DFT results

Q: What does LDA give for calcite-type InBO3 in R-3c (-1% uniaxial strain along [1-100])?
A: The mean electron effective mass is 0.47 m_e.

Q: What does LDA give for Mg$_2$YBiO$_6$ in R3 (remark: doubtful)?
A: The hole mass (harmonic mean over directions) is 3.399 m_e.

Task: estimate the r²SCAN result for Sc$_2$Ti$_2$O$_7$ in Fd-3m.
Answer: formation energy -3.5 eV/atom

Q: What does r²SCAN give for NbMnPt$_4$Al$_2$ in P4/mmm (remark: not the ground state; doubtful: it includes the strain energy of another functional's geometry)?
A: The formation energy is -0.8 eV/atom.

Task: estimate the PET-OMat-S (machine-learned potential) result for Dy$_2$BiO$_2$ in I4/mmm.
Answer: volume 20 Å³/atom

Q: What does v2-sregTM give for CrSn$_2$O$_6$ in P4$_2$/mnm (under uniaxial strain of -2.4% in the [110] direction, other dimensions fixed)?
A: The largest spin moment on one atom is 1.937 μB and the median energy of the optical transitions is 5.019 eV.

Q: What does r²SCAN give for Ba$_3$IrO$_6$ in C2/m (+2.4% (010) biaxial strain, out-of-plane dimension fixed)?
A: The mean in-plane stress, positive in tension is 4.619 GPa.

Q: What does PBEsol give for YC$_2$ in C2/m?
A: The bulk modulus is 119 GPa.

Q: What does r²SCAN give for a sheet of CdCl2?
A: The ionization energy is 8.4 eV.

Task: estimate the WC result for KNbO$_3$ in Pm-3m (at 16 GPa) (remark: doubtful).
Answer: hole mass (harmonic mean over directions) 1.375 m_e

Task: estimate the PBEsol result for Ba2BiH in P4/nmm.
Answer: elastic Debye temperature 187.1 K

Q: What does MACE-MPA-0 (machine-learned potential) give for ScTiCu$_4$Ga$_2$ in P4/mmm?
A: The bulk modulus is 102 GPa.

Task: estimate the r2SCAN+rVV10 result for ordered Ba$_{0.5}$Sr$_{0.5}$S$_{0.5}$Te$_{0.5}$ in R3m.
Answer: hole mass (harmonic mean over directions) 0.501 m_e

Task: estimate the PBEsol result for Mg$_3$SnSSe$_3$ in Cm.
Answer: mean distance from the Mg site to its 6 nearest neighbours 2.730 Å

Q: What does PBEsol+DMFT give for CoZn3 in I4/mmm?
A: The largest lasting moment of a d shell in the paramagnet is 0.396 μB, the largest instantaneous moment of a d shell is 1.332 μB and the mass enhancement of the quasiparticles is 1.627.

Q: What does mBJ give for Ge$_3$As$_2$Sb in C2/m (biaxial ε$_∥$ = +3%, (001) plane)?
A: The calculated smallest direct gap is 0.683 eV.

Q: What does HSE06+D3(BJ) give for C$_{22}$H$_{12}$N$_2$O$_2$S in P-1 (at 1 GPa) (remark: doubtful: the cell isn't fully relaxed)?
A: The calculated smallest direct gap is 1.512 eV and the hole mass (harmonic mean over directions) is 5.222 m_e.

Task: estimate the r²SCAN result for Ba2NiZn3Si2 in P3m1.
Answer: density 5.360 g/cm³, mean distance to the nearest neighbour 2.666 Å, lattice constant a 4.189 Å, lattice constant c 11.94 Å and mean distance from the Zn site to its 6 nearest neighbours 2.617 Å

Q: What does r²SCAN give for SrMnIn$_3$ in Pm-3m?
A: The bulk modulus is 43 GPa.

Q: What does SevenNet-0 (machine-learned potential) give for Cs$_4$BeAs$_2$ in R-3m?
A: The shear modulus (Hill average) is 5.84 GPa, the Young's modulus (Hill average) is 15.34 GPa, the elastic constant C11 is 23.58 GPa, the elastic constant C12 is 10.85 GPa, the elastic constant C13 is 7.53 GPa and the elastic constant C33 is 23.65 GPa.

Task: estimate the PBEsol result for CdSnMg$_2$Te$_4$ in I-4 (remark: doubtful).
Answer: mean electron effective mass 0.37 m_e

Task: estimate the r²SCAN result for SrAgAl$_3$Ga$_3$ in P4mm (-1.5% (100) biaxial strain, out-of-plane dimension fixed).
Answer: mean distance to the nearest neighbour 2.660 Å, shortest distance from Ag to its first shell of neighbours 2.583 Å and longest distance from Ag to its first shell of neighbours 2.651 Å

Q: What does PBEsol give for Zn$_2$HgS$_2$Te in I-4m2?
A: The volume is 24 Å³/atom.

Task: estimate the BEEF-vdW result for CrPt$_4$Ag$_3$ in I4/mmm.
Answer: net magnetic moment 0.4 μB/atom

Q: What does optB88-vdW give for V$_2$CoNiSi$_2$ in P-4m2 (remark: doubtful)?
A: The spin polarisation near the Fermi level is 38.20 %.

Task: estimate the MACE-MPA-0 (machine-learned potential) result for BaNiGe3 in I4mm.
Answer: lowest optical phonon at the zone centre (negative if imaginary) 100.6 cm⁻¹

Q: What does WC give for CoCuAl$_3$ in I4mm?
A: The density of states within about 0.2 eV of the Fermi level is 0.523 states/eV per atom.

Task: estimate the PBEsol result for BaB$_6$ in Pm-3m.
Answer: longitudinal speed of sound in a polycrystal 8.660 km/s, transverse speed of sound in a polycrystal 5.521 km/s and elastic Debye temperature 814.6 K
As measured, BaB6 (Pm-3m) has a Debye temperature of 824 K.

Q: What does HSE06 give for Sn$_2$ZrPbO$_6$ in P4mm (at 7.5 GPa)?
A: The change in volume is -4.552 %.

Task: estimate the MACE-MPA-0 (machine-learned potential) result for Sc3Hf2ZrRu3Ir3 in Imm2 (-1.5% biaxial strain in the (010) plane).
Answer: volume 17 Å³/atom

Q: What does PBEsol give for HfWN in P4/nmm?
A: The lowest optical phonon at the zone centre (negative if imaginary) is 109.0 cm⁻¹.

Task: estimate the DD-r2SCANH result for Ca$_3$MgZn$_2$N$_2$As$_2$ in Pm.
Answer: calculated smallest direct gap 1.335 eV and median energy of the optical transitions 4.609 eV